Simulation summary

[RPBE//r²SCAN+rVV10] Br adsorbed on clean GaAs(110), coverage 8.9 nm⁻², lateral cell area of 1.35 nm² (remark: a rebuilt layer, which a real surface needn't reach; r2SCAN+rVV10 missed its lab check on level shifts): vacuum level shift relative to the unmodified surface, referenced to the electrostatic potential deep in the slab = 0.80 eV
[r²SCAN+rVV10] SrO-terminated tetragonal SrTiO3(001), hydroxylated and reconstructed, with bridging OH (two Sr each) and lattice OH, and Br in place of 0.8 OH per nm², lateral cell area of 1.21 nm²: vacuum level shift relative to the unmodified surface, referenced to the electrostatic potential deep in the slab = 0.84 eV